According to PBEsol on HSE06 geometries, the F–As complex (Fᵢ–As_N) in wurtzite gallium nitride (charge 0, spin 1/2, about Cs symmetry, nucleus: Ga with 3 N at 1.90 to 1.92 Å and 1 As at 2.31 Å, 2.31 Å from the atom with the most spin) (remark: this charge is never the stable one; the isotropic part lacks core polarization) has an A_iso(⁶⁹Ga) of 104 MHz and a dipolar hyperfine coupling T(⁶⁹Ga) (A∥ = A_iso + 2T) of 50.3 MHz.